monoclinic HfO2 (space group P21/c), interstitial Ti, net spin 0 μB at charge +4 and 1 μB at charge +3 | r2SCAN meta-GGA (remark: the host also self-traps holes; such barriers missed their lab check, and real ones can be far lower) | height of the crossing point above the initial-state minimum in the configuration coordinate diagram, hole capture at q = +3: 0.04 eV | Marcus-theory energy barrier to hole capture, initial charge +3: 0.04 eV
β-trisilicon tetranitride, B_Si-H_i associate, net spin 0 μB at charge 0 and 1 μB at charge -1, in a metastable form at charge 0 | r2SCAN meta-GGA (remark: a lower electronic state was found; one charge is never the lowest (negative U); one vibration describes it poorly; from an extrapolated curve; such barriers missed their lab check, and real ones can be far lower) | classical e⁻ capture barrier (CCD curve crossing, q_initial = 0): 0.43 eV | nonradiative electron capture barrier in the Marcus approximation, charge state 0 before capture: 0.39 eV | Marcus-theory energy barrier to hole capture, initial charge -1: 0.04 eV
4H-carborundum, Mo_Si center, on the quasi-cubic site of Si, net spin 1 μB at charge +1 and 2 μB at charge 0 | HSE06 hybrid DFT (remark: such barriers missed their lab check, and real ones can be far lower) | classical e⁻ capture barrier (CCD curve crossing, q_initial = +1): 2.32 eV | nonradiative electron capture barrier in the Marcus approximation, charge state +1 before capture: 1.94 eV | Marcus-theory energy barrier to hole capture, initial charge 0: 0.55 eV
elemental silicon, B_Si-In_Si associate, net spin 0 μB at charge 0 and 1 μB at charge -1 | DD-r²SCAN (remark: the spin is unsure; from an extrapolated curve; such barriers missed their lab check, and real ones can be far lower) | height of the crossing point above the initial-state minimum in the configuration coordinate diagram, hole capture at q = -1: 0.11 eV
indium gallium zinc oxide (space group P2/m, #10), P_O center, with its cations ordered, on the O site with 2 Ga + 2 Zn neighbours at a mean 2.03 Å, net spin 1 μB at charge 0 and 0 μB at charge -1, in a metastable form at charge -1 | HISS (remark: one charge is never the lowest (negative U); such barriers missed their lab check, and real ones can be far lower) | classical e⁻ capture barrier (CCD curve crossing, q_initial = 0): 0.00 eV | nonradiative electron capture barrier in the Marcus approximation, charge state 0 before capture: 0.01 eV | height of the crossing point above the initial-state minimum in the configuration coordinate diagram, hole capture at q = -1: 1.34 eV | Marcus-theory energy barrier to hole capture, initial charge -1: 0.91 eV
gallium mononitride, Mo_i center, net spin 0 μB at charge +4 and 1 μB at charge +3, in a metastable form at charge +3 | DD-r²SCAN (remark: a lower electronic state was found; from an extrapolated curve; such barriers missed their lab check, and real ones can be far lower) | classical e⁻ capture barrier (CCD curve crossing, q_initial = +4): 0.68 eV
low quartz (silicon(IV) oxide), Mg_Si-Sn_Si associate, net spin 1 μB at charge +1 and 0 μB at charge 0 | r2SCAN meta-GGA (remark: it has rearranged away from the named sites; the same atoms are lower as another defect; from an extrapolated curve; such barriers missed their lab check, and real ones can be far lower) | height of the crossing point above the initial-state minimum in the configuration coordinate diagram, hole capture at q = 0: 0.05 eV | Marcus-theory energy barrier to hole capture, initial charge 0: 0.08 eV